Calculated properties

formula & space group & system & functional & result & experiment \\
\hline
RbSr5Cr8P8 & P4/mmm & - & r2SCAN+rVV10 & formation energy -0.8 eV per atom & - \\
HfZr3Sn4O12 & P1 & - & r2SCAN & bulk modulus 63 GPa & - \\
CsRb2VSe3S & Pnma & - & G0W0 with spin-orbit coupling & calculated band gap 2.9 eV & - \\
tetragonal Fe2Co3 & I4/mmm & - & r2SCAN & largest atomic moment 3.03 μB; magnetisation 2.34 T; size of the spin polarisation at Fermi level 38 %; lead of parallel spins over the best other order 137 meV per magnetic atom & - \\
monoclinic MgCdIn2I6 & P21/m & - & r2SCAN+rVV10 & formation energy -0.8 eV per atom & - \\
monoclinic Gd24Ga8O47 & Pm & neutral point defect V_Ga, Ga-rich regime & r2SCAN & formation energy 3.0 eV & - \\
triclinic InNbF8 & P1 & - & r2SCAN+rVV10 & volume 15 Å³ per atom & - \\
(010) kappa-Al2O3 surface & - & - & r2SCAN & surface energy 1.9 J/m² & Al2O3 (phase not stated): mean surface energy 0.905 J/m² (face) \\